Crystal	System	Functional	Remark	Result
gaseous tetramethoxysilane (Si(OMe)4)	Si atom (bonded to 4 O), isolated molecule	r²SCAN ΔSCF on r²SCAN+rVV10 geometries	-	Si 2p3/2 binding energy (referenced to the vacuum level, calibrated to one measured line) 107.75 eV; Si 2p3/2 binding energy shift relative to Si bonded to 4 H in gas-phase SiH4 0.65 eV; initial-state contribution to the silicon 2p3/2 chemical shift from silicon with 4 bonded hydrogen neighbours in SiH4 vapour 0.71 eV; screening contribution to the Si 2p3/2 binding energy shift with respect to Si bound to 4 H atoms in gaseous SiH4 -0.06 eV
pristine (010) facet of Pnma NiSi (smallest lattice constant b)	surface Si atom (bonded to H, 4 Ni and Si; 0.2 Å above the adsorbate-free surface's top heavy atom) beside reacted MeSH (split into CH3S (on Si) and H (on Si)), adsorption density 0.89 nm⁻²	PBEsol ΔSCF on r²SCAN+rVV10 geometries	its lab check passed, but had no case like this; the thin slab distorts; the surface is metastable, as it has a lower form; other products may be lower	binding energy of the Si 2p3/2 photoemission line (zero at the Fermi level, calibrated using one measured line) 99.33 eV; Si 2p3/2 core-level shift with respect to the substrate line -0.43 eV
Si(110), with one H on each top Si atom	-	HSE06 ΔSCF on r²SCAN+rVV10 geometries	-	BE(Si 2p3/2) relative to E_vac for interior atoms ~4 Å beneath the surface (single-line experimental calibration) 103.96 eV
gaseous octamethylcyclotetrasiloxane (OMCTS)	Si atom (bonded to 2 O and 2 C; one of 4 alike), isolated molecule	RPBE ΔSCF on r²SCAN+rVV10 geometries	-	Si 2p3/2 binding energy (referenced to the vacuum level, calibrated to one measured line) 106.72 eV; Si 2p3/2 binding energy shift relative to Si bonded to 4 H in gas-phase SiH4 -0.38 eV
Ru(0001), with a quarter layer of O in hcp hollows (2×2)	Si atom (in Cl2Si; bonded to 2 Cl, and to O and Ru of the surface) of reacted SiCl4 (split into Cl2Si (on O and Ru) and 2 × Cl (on Ru)), coverage 0.99 per nm²	PBEsol ΔSCF on r²SCAN+rVV10 geometries	its lab check passed, but had no case like this; other products may be lower	binding energy of the Si 2p3/2 photoemission line (zero at the Fermi level, calibrated using one measured line) 100.81 eV
SiO2(101) (α-cristobalite, 4.9 Si–CH3 nm⁻²)	surface Si atom (bonded to 3 O, and to C of the adsorbate; 2.3 Å below the adsorbate-free surface's top heavy atom) beside reacted CO (turned into C2H3O (with CH3 from the slab, on Si)), adsorption density 0.61 nm⁻²	PBEsol ΔSCF on r²SCAN+rVV10 geometries	its lab check passed, but had no case like this; other products may be lower	Si 2p3/2 core-electron binding energy (CEBE) from the adsorbate-free substrate's vacuum level on a scale anchored to one measured line 106.90 eV; Si 2p3/2 core-level shift with respect to the substrate line -0.32 eV
bare C54-TiSi2(001)	Si atom (bonded to 3 H, and to Ti of the surface) of intact adsorbed SiH4, coverage 0.64 per nm²	PBEsol ΔSCF on r²SCAN+rVV10 geometries	its lab check passed, but had no case like this; the thin slab distorts; the surface is metastable, as it has a lower form	binding energy of the Si 2p3/2 photoemission line (zero at the Fermi level, calibrated using one measured line) 99.96 eV; Si 2p3/2 core-level shift with respect to the substrate line 0.80 eV
amorphous Si3N4 with 4.3 NH2 and 4.3 NH per nm²	surface Si atom (bonded to 5 N, and to F of the adsorbate; 3.0 Å below the adsorbate-free surface's top heavy atom) beside reacted NF3 (split into N2 (with N from the slab, with no bond to the surface), 2 × F (on Si) and HF (with H from the slab, with no bond to the surface)), coverage 0.86 per nm²	HSE06 ΔSCF on r²SCAN+rVV10 geometries	its lab check passed, but had no case like this; one small patch, and a learned potential made the glass; the surface is metastable, as it has a lower form; other products may be lower	Si 2p3/2 core-electron binding energy (CEBE) from the adsorbate-free substrate's vacuum level on a scale anchored to one measured line 105.75 eV; Si 2p3/2 core-level shift with respect to the substrate line 0.48 eV
bare CoSi2(111) slab whose topmost trilayer is Si–Co–Si	surface Si atom (bonded to 3 Co, and to N of the adsorbate; 0.1 Å above the adsorbate-free surface's top heavy atom) beside reacted SiH2(NEt2)2 (split into C8H21N2Si (on Co and Si) and H (on Co)), adsorption density 0.91 nm⁻²	RPBE ΔSCF on r²SCAN+rVV10 geometries	its lab check passed, but had no case like this; other products may be lower	binding energy of the Si 2p3/2 photoemission line (zero at the Fermi level, calibrated using one measured line) 99.60 eV; Si 2p3/2 core-level shift with respect to the substrate line 0.10 eV
Al2O3(0001) (α phase, clean surface)	Si atom (bonded to N and 3 C) of intact adsorbed SiMe3(NMe2), adsorption density 0.73 nm⁻²	HSE06 ΔSCF on r²SCAN+rVV10 geometries	its lab check passed, but had no case like this	Si 2p3/2 core-electron binding energy (CEBE) from the adsorbate-free substrate's vacuum level on a scale anchored to one measured line 106.24 eV
uncovered (111) face of copper	Si atom (in Cl5Si2; bonded to 2 Cl and Si, and to 3 Cu of the surface) of reacted Si2Cl6 (split into Cl5Si2 (on Cu) and Cl (on Cu)), adsorption density 1.14 nm⁻²	PBEsol ΔSCF on r²SCAN+rVV10 geometries	its lab check passed, but had no case like this; other products may be lower	binding energy of the Si 2p3/2 photoemission line (zero at the Fermi level, calibrated using one measured line) 100.98 eV
gaseous silicon tetrachloride (SiCl4)	Si atom (bonded to 4 Cl), free gas-phase molecule	HSE06 ΔSCF on r²SCAN+rVV10 geometries	-	Si 2p3/2 binding energy (referenced to the vacuum level, calibrated to one measured line) 110.28 eV; Si 2p3/2 binding energy shift relative to Si bonded to 4 H in gas-phase SiH4 3.18 eV
a-InGaZnO4 functionalized with OH at 6.9 groups/nm²	Si atom (in ClHSi; bonded to H and Cl, and to 2 O of the surface) of the adsorbed product of the step O-H* + O-SiHCl2* → (O)2SiHCl* + HCl (earlier: SiHCl3 binds at O-H and loses Cl as HCl), adsorption density 0.86 nm⁻²	PBEsol ΔSCF on r²SCAN+rVV10 geometries	its lab check passed, but had no case like this; one small patch, and a learned potential made the glass; the surface is metastable, as it has a lower form; the product may have lower forms	Si 2p3/2 core-electron binding energy (CEBE) from the adsorbate-free substrate's vacuum level on a scale anchored to one measured line 106.66 eV
hydroxylated monoclinic HfO2(-111), with 2.3 terminal OH and 2.3 bridging OH per nm²	Si atom (bonded to 3 O and C, and to O of the surface) of intact adsorbed Si(nPr)(OMe)3, coverage 0.76 per nm²	HSE06 ΔSCF on r²SCAN+rVV10 geometries	its lab check passed, but had no case like this	Si 2p3/2 core-electron binding energy (CEBE) from the adsorbate-free substrate's vacuum level on a scale anchored to one measured line 107.14 eV
clean TiN(100)	Si atom (in H9NSi3; bonded to 4 H and N, and to N of the surface) of reacted trisilylamine (rearranged), adsorption density 0.86 nm⁻²	r²SCAN ΔSCF on r²SCAN+rVV10 geometries	its lab check passed, but had no case like this; other products may be lower	binding energy of the Si 2p3/2 photoemission line (zero at the Fermi level, calibrated using one measured line) 101.50 eV
clean RuAl(110)	Si atom (bonded to C and 3 Cl) of intact adsorbed SiMeCl3, adsorption density 1.00 nm⁻²	PBEsol ΔSCF on r²SCAN+rVV10 geometries	its lab check passed, but had no case like this; at best metastable, as a reacted form is lower	binding energy of the Si 2p3/2 photoemission line (zero at the Fermi level, calibrated using one measured line) 102.72 eV
gaseous (diethylamino)trimethylsilane (SiMe3(NEt2))	Si atom (bonded to N and 3 C), free gas-phase molecule	r²SCAN ΔSCF on r²SCAN+rVV10 geometries	-	Si 2p3/2 binding energy (referenced to the vacuum level, calibrated to one measured line) 105.76 eV; Si 2p3/2 binding energy shift relative to Si bonded to 4 H in gas-phase SiH4 -1.34 eV; initial-state contribution to the silicon 2p3/2 chemical shift from silicon with 4 bonded hydrogen neighbours in SiH4 vapour -0.66 eV; screening contribution to the Si 2p3/2 binding energy shift with respect to Si bound to 4 H atoms in gaseous SiH4 -0.68 eV
Si0.5Ge0.5(100)-(2×1), with one H on each dimer atom	surface Si atom (bonded to 2 Si and Ge, and to F of the adsorbate; 2.9 Å below the adsorbate-free surface's top heavy atom) beside reacted ClF3 (split into Cl (on Si) and 3 × F (on Si)), coverage 0.82 per nm²	PBEsol ΔSCF on r²SCAN+rVV10 geometries	one random arrangement of the alloy; other products may be lower	Si 2p3/2 core-electron binding energy (CEBE) from the adsorbate-free substrate's vacuum level on a scale anchored to one measured line 105.00 eV; Si 2p3/2 core-level shift with respect to the substrate line 0.92 eV
uncovered (111) face of iridium	Si atom (in SiH; bonded to H, and to 3 Ir of the surface) of reacted SiH2 (split into SiH (on Ir) and H (on Ir)), adsorption density 0.98 nm⁻²	RPBE ΔSCF on r²SCAN+rVV10 geometries	its lab check passed, but had no case like this; other products may be lower	binding energy of the Si 2p3/2 photoemission line (zero at the Fermi level, calibrated using one measured line) 99.52 eV
bare monoclinic ZrO2(-111)	Si atom (in ClH2Si; bonded to 2 H and Cl, and to O of the surface) of reacted SiH2Cl2 (split into ClH2Si (on O and Zr) and Cl (on Zr)), coverage 0.75 per nm²	r²SCAN ΔSCF on r²SCAN+rVV10 geometries	its lab check passed, but had no case like this; other products may be lower	Si 2p3/2 core-electron binding energy (CEBE) from the adsorbate-free substrate's vacuum level on a scale anchored to one measured line 107.26 eV
gaseous silicon tetrafluoride (SiF4)	Si atom (bonded to 4 F), free gas-phase molecule	RPBE ΔSCF on r²SCAN+rVV10 geometries	-	Si 2p3/2 binding energy (referenced to the vacuum level, calibrated to one measured line) 111.54 eV; Si 2p3/2 binding energy shift relative to Si bonded to 4 H in gas-phase SiH4 4.44 eV
p(2×1)-O/Mo(110) (0.5 ML, threefold hollow)	Si atom (bonded to O and 3 C) of intact adsorbed SiMe3(OMe), adsorption density 0.89 nm⁻²	PBEsol ΔSCF on r²SCAN+rVV10 geometries	its lab check passed, but had no case like this; at best metastable, as a reacted form is lower; the hole is probably overscreened in this small cell	binding energy of the Si 2p3/2 photoemission line (zero at the Fermi level, calibrated using one measured line) 101.26 eV
uncovered (111) face of rhodium	Si atom (in C4H13NSi2; bonded to N and C, and to 3 Rh of the surface) of reacted SiMe3(NHSiMe3) (split into C4H13NSi2 (on Rh) and 2 × CH3 (on Rh)), adsorption density 1.01 nm⁻²	RPBE ΔSCF on r²SCAN+rVV10 geometries	its lab check passed, but had no case like this; other products may be lower	binding energy of the Si 2p3/2 photoemission line (zero at the Fermi level, calibrated using one measured line) 100.04 eV